Calculated properties

Formula & Space group & Functional & Modulus of rigidity (G) [GPa] & Young's modulus of elasticity [GPa] \\
\hline
tetragonal Na$_3$PdH$_5$ & P4/mbm, tetragonal & r²SCAN+rVV10 & 13 & 35 \\
GeAs & Fm-3m & DFT-PBEsol & 49 & 123 \\
BiCoMnO5 & Pbam & r²SCAN+U & 70 & 182 \\
cubic MgScTi$_6$N$_8$ & Fm$\bar{3}$m, cubic & DFT (r2SCAN) & 202 & 484 \\